{"formula": "triclinic BiW4N71", "sg": "P1, triclinic", "xc": "HSE06+D3", "decomposition energy (negative if stable) [meV per atom]": 777}
{"formula": "CsMg4Sb3", "sg": "P4/mmm", "xc": "QSGW", "calculated E_g [eV]": 2.20}